Within DFT-r2SCAN, K2Os3O5Cl7 (C2/c) is found to have a magnetic moment of 0.00 μB per atom.

AgTa4S8 (Pm) was studied in r2SCAN+rVV10, where its elastic constant (C44) equals 13.7 GPa, its elastic constant (C55) equals 11.1 GPa, its elastic constant (C66) equals 69.8 GPa, its elastic constant (C15) equals 3.3 GPa, its elastic constant (C25) equals -2.5 GPa and its elastic constant (C35) equals 0.4 GPa.